Simulation summary

La2YScO6 [P-6m2] by r²SCAN+D3(BJ)-ATM → static dielectric constant ε$_{0}$ 19
YCdRbF$_{6}$ [P312, #149] by r²SCAN → static dielectric constant ε$_{0}$ 6